DFT results

r2SCAN+rVV10 run on Sr3BO3As (P6_3/mmc), (10-13) surface plane (remark: may be polar) finished: specific surface energy = 1.04 J m⁻²
r2SCAN+rVV10 run on Ga3O3N (R-3m), (02-21) surface plane (remark: may be polar) finished: specific surface energy = 2.15 J m⁻²
r2SCAN meta-GGA run on Rb2Sb4S7 (P2_1/c), (30-2) surface plane finished: specific surface energy = 0.17 J m⁻²
r2SCAN meta-GGA run on Fe11Mo6C5 (C2/m), (20-1) surface plane finished: specific surface energy = 2.68 J m⁻²